formula & space group & case & method & remark & result \\
\hline
Co3Ni2Cu3Al8 & Pmm2 & - & DFT (PBEsol) & - & first-shell Ni bond distance (max.) 2.962 angstrom \\
Li4TaBiV2O12 & R3 & +0.8% biaxial strain in the (0001) plane & r2SCANh & doubtful: it includes the strain energy of another functional's geometry & strain energy 1.539 meV atom⁻¹ \\